Crystal & Space group & Case & Method & Distance from the Y atom to its nearest neighbour, Se (charge +1) [Å] & Displacement of the Y atom from the lattice site (charge +1) [Å] \\
\hline
tetragonal MgZnSe$_{2}$ & P$\bar{4}$m2 & yttrium replacing zinc ($\mathrm{Y_{Zn}}$), ordered phase of the alloy & HSE06 hybrid DFT & 2.68 & 0.01 \\